PET-MAD-S 1.6 (machine-learned potential) predicts that Cs2ZnF4 (space group I4/mmm) has an elastic constant C44 of 9.53 GPa, a Poisson's ratio (Voigt–Reuss–Hill average) of 0.309, a longitudinal wave speed c_L in a polycrystal of 3.342 km s⁻¹, a polycrystalline shear wave velocity of 1.756 km s⁻¹ and a Debye characteristic temperature from elastic data of 219.8 K.
PET-OMAD-S (machine-learned potential) gives ZrAg5 (space group P-62m) an elastic constant C44 of 30.30 GPa, a Poisson's ratio (Voigt–Reuss–Hill average) of 0.341, a longitudinal wave speed c_L in a polycrystal of 4.190 km s⁻¹, a polycrystalline shear wave velocity of 2.059 km s⁻¹ and a Debye characteristic temperature from elastic data of 265.9 K.
PET-OMAD-S (machine-learned potential) gives Lu2AlGaW2O12 (space group P-3) an elastic constant C44 of 57.72 GPa, a Poisson's ratio (Voigt–Reuss–Hill average) of 0.218, a longitudinal wave speed c_L in a polycrystal of 4.623 km s⁻¹, a polycrystalline shear wave velocity of 2.777 km s⁻¹ and a Debye characteristic temperature from elastic data of 403.5 K.
PET-OMAD-S (machine-learned potential) gives Ga2S2Te (space group I4_1md) an elastic constant C44 of 22.24 GPa, a Poisson's ratio (Voigt–Reuss–Hill average) of 0.212, a longitudinal wave speed c_L in a polycrystal of 3.538 km s⁻¹, a polycrystalline shear wave velocity of 2.138 km s⁻¹ and a Debye characteristic temperature from elastic data of 240.3 K.
SevenNet-0 (machine-learned potential) predicts that Ba3CaN2O (space group P4/mmm) (remark: doubtful: the cell is unstable against strain in DFT) has an elastic constant C44 of 19.22 GPa, a Poisson's ratio (Voigt–Reuss–Hill average) of 0.333, a longitudinal wave speed c_L in a polycrystal of 4.196 km s⁻¹, a polycrystalline shear wave velocity of 2.099 km s⁻¹ and a Debye characteristic temperature from elastic data of 238.8 K.
EAM (force field) predicts that Fe3PtNi2 (space group P3m1) has an elastic constant C44 of 41.12 GPa, a Poisson's ratio (Voigt–Reuss–Hill average) of 0.364, a longitudinal wave speed c_L in a polycrystal of 4.310 km s⁻¹, a polycrystalline shear wave velocity of 1.990 km s⁻¹ and a Debye characteristic temperature from elastic data of 293.6 K.
PET-MAD-S 1.6 (machine-learned potential) predicts that Ag2CuAsSe4 (space group I-4) has an elastic constant C44 of 18.79 GPa, a Poisson's ratio (Voigt–Reuss–Hill average) of 0.382, a longitudinal wave speed c_L in a polycrystal of 3.562 km s⁻¹, a polycrystalline shear wave velocity of 1.556 km s⁻¹ and a Debye characteristic temperature from elastic data of 180.4 K.
PET-MAD-S 1.6 (machine-learned potential) gives Mg2HfZrCu4 (space group P4/mmm) an elastic constant C44 of 62.18 GPa, a Poisson's ratio (Voigt–Reuss–Hill average) of 0.299, a longitudinal wave speed c_L in a polycrystal of 4.613 km s⁻¹, a polycrystalline shear wave velocity of 2.471 km s⁻¹ and a Debye characteristic temperature from elastic data of 326.9 K.
MACE-MPA-0 (machine-learned potential) gives NbTiGe (space group P-62m) an elastic constant C44 of 122.6 GPa, a Poisson's ratio (Voigt–Reuss–Hill average) of 0.277, a longitudinal wave speed c_L in a polycrystal of 6.559 km s⁻¹, a polycrystalline shear wave velocity of 3.644 km s⁻¹ and a Debye characteristic temperature from elastic data of 476.9 K.
MACE-MPA-0+D3(BJ) (machine-learned potential) gives MgHgZn2S4 (space group P3m1) an elastic constant C44 of 18.53 GPa, a Poisson's ratio (Voigt–Reuss–Hill average) of 0.353, a longitudinal wave speed c_L in a polycrystal of 4.545 km s⁻¹, a polycrystalline shear wave velocity of 2.168 km s⁻¹ and a Debye characteristic temperature from elastic data of 260.2 K.
PET-OMat-S+D3(BJ) (machine-learned potential) gives Sc2InAlN4 (space group R-3m) an elastic constant C44 of 103.8 GPa, a Poisson's ratio (Voigt–Reuss–Hill average) of 0.251, a longitudinal wave speed c_L in a polycrystal of 8.123 km s⁻¹, a polycrystalline shear wave velocity of 4.681 km s⁻¹ and a Debye characteristic temperature from elastic data of 699.1 K.
PET-OMat-S (machine-learned potential) predicts that ordered MgSe0.75Te0.25 (space group R3m) has an elastic constant C44 of 12.06 GPa, a Poisson's ratio (Voigt–Reuss–Hill average) of 0.341, a longitudinal wave speed c_L in a polycrystal of 4.241 km s⁻¹, a polycrystalline shear wave velocity of 2.082 km s⁻¹ and a Debye characteristic temperature from elastic data of 227.3 K.
PET-OMat-S (machine-learned potential) gives HfCuAl2 (space group P4/mmm) an elastic constant C44 of 83.30 GPa, a Poisson's ratio (Voigt–Reuss–Hill average) of 0.257, a longitudinal wave speed c_L in a polycrystal of 5.111 km s⁻¹, a polycrystalline shear wave velocity of 2.922 km s⁻¹ and a Debye characteristic temperature from elastic data of 382.6 K.
SevenNet-l3i5 (machine-learned potential) predicts that ScPd5As (space group P4/mmm) has an elastic constant C44 of 57.23 GPa, a Poisson's ratio (Voigt–Reuss–Hill average) of 0.348, a longitudinal wave speed c_L in a polycrystal of 4.690 km s⁻¹, a polycrystalline shear wave velocity of 2.264 km s⁻¹ and a Debye characteristic temperature from elastic data of 297.4 K.
PET-MAD-S 1.6 (machine-learned potential) predicts that RaCd2Sb2 (space group P-3m1) has an elastic constant C44 of 9.70 GPa, a Poisson's ratio (Voigt–Reuss–Hill average) of 0.316, a longitudinal wave speed c_L in a polycrystal of 3.044 km s⁻¹, a polycrystalline shear wave velocity of 1.580 km s⁻¹ and a Debye characteristic temperature from elastic data of 162.2 K.
GGA-PBEsol predicts that HgAg2SiTe4 (space group I-42m) has an elastic constant C44 of 21.25 GPa, a Poisson's ratio (Voigt–Reuss–Hill average) of 0.362, a longitudinal wave speed c_L in a polycrystal of 3.239 km s⁻¹, a polycrystalline shear wave velocity of 1.507 km s⁻¹ and a Debye characteristic temperature from elastic data of 161.6 K.